DFT results

* amorphous SiO2 surface bearing 4.1 OH groups per nm², inhibitor layer of hexamethyldisilazane (bound by SiMe3(NHSiMe3) + H* → SiC3H9* + SiC3H11N), cell footprint 1.45 nm²: rev-vdW-DF2//r2SCAN+rVV10 (remark: r2SCAN+rVV10 missed its lab check on layers' densities and losses; one patch of a glass that a learned potential made; the slab has a lower form) saturation coverage (until sites run out or further molecules gain over 0.5 eV less than the first) 2.8 molecules per nm²